According to r²SCAN, the (010) surface of Cu3SeCl2 (Imm2) has a specific surface energy of 0.10 J/m².

According to r²SCAN, Cu3Al4PS6 (R3) has a cell volume per atom of 18.6 Å³ per atom.